| crystal | symmetry | system | method | remark | result |
|---|---|---|---|---|---|
| MgLaScO$_4$ | I4mm, #107 | - | mBJ | - | hole conductivity effective mass (directional harmonic mean) 2.916 mₑ |
| δ2-molybdenum mononitride | - | [1$\bar{1}$00] axis strained uniaxially by +3% | MACE-MPA-0 (machine-learned potential) | - | ΔE vs. the undeformed cell 13.26 meV per atom; uniaxial stress (tension positive) 13.72 GPa |
| ordered Pd$_2$Ge$_{0.5}$Si$_{0.5}$ | C2/m, #12 | at p = 6 GPa | DFT (PBEsol) | - | electronic DOS in a window of about ±0.2 eV centered on the Fermi energy 0.346 states/eV per atom |
| ordered AlAs$_{0.5}$Sb$_{0.5}$ | P3m1, #156 | - | PET-MAD-S 1.6 (machine-learned potential) | without LO-TO splitting | highest-frequency Γ mode without LO–TO splitting 351 cm-1 |